crystal; symmetry; case; theory; lattice constant c [Å]; density [g/cm³]; mean distance to the nearest neighbour [Å]; shortest distance from In to its first shell of neighbours [Å]; longest distance from In to its first shell of neighbours [Å]; strain normal to the (100) plane [%]
Ni6InAs; P4/mmm; +2.4% biaxial strain in the (100) plane; DFT-PBEsol; 7.371; 9.411; 2.486; 2.549; 2.670; -2.991